First-principles data

Q: What does r2SCAN+rVV10 give for Ge_1 on Cu(100)?
A: The energy change on exchange with a surface atom is 0.406 eV.